{"compound": "hexagonal MgTi₄SnC₂", "space_group": "P6̄m2", "method": "rev-vdW-DF2", "average DOS within approximately ±0.2 eV of the Fermi level [states/eV per atom]": 0.517}
{"compound": "cubic ordered PdIn₀.₅Al₀.₅", "space_group": "Fm3̄m", "method": "HSE06", "average DOS within approximately ±0.2 eV of the Fermi level [states/eV per atom]": 0.256, "average band velocity magnitude at EF [10⁵ m/s]": 13.12}
{"compound": "orthorhombic SrAg₂GaGe", "space_group": "Imm2", "method": "r2SCAN-L", "average DOS within approximately ±0.2 eV of the Fermi level [states/eV per atom]": 0.372}
{"compound": "tetragonal Fe₂Pd₃Zn", "space_group": "P4/mmm", "method": "HSEsol", "average DOS within approximately ±0.2 eV of the Fermi level [states/eV per atom]": 0.359, "spin polarisation in the vicinity of the Fermi level [%]": -49.27, "maximum site-projected spin moment [μB]": 3.526}
{"compound": "Co4PtAl5", "space_group": "P4/mmm", "method": "PBEsol", "average DOS within approximately ±0.2 eV of the Fermi level [states/eV per atom]": 0.350, "shear modulus (VRH average) [GPa]": 110.2, "Hill Young's modulus EH [GPa]": 278.5, "c11 [GPa]": 351.0, "c12 [GPa]": 94.25, "c13 [GPa]": 151.3}
{"compound": "orthorhombic HfV₃N₄", "space_group": "Pmm2", "method": "r²SCAN", "average DOS within approximately ±0.2 eV of the Fermi level [states/eV per atom]": 0.513}
{"compound": "tetragonal LaTa₂Ru₃", "space_group": "P4/mmm", "method": "PBEsol+SOC", "average DOS within approximately ±0.2 eV of the Fermi level [states/eV per atom]": 0.668}
{"compound": "monoclinic MoAl₂", "space_group": "P2/m", "method": "HSE06", "average DOS within approximately ±0.2 eV of the Fermi level [states/eV per atom]": 0.549}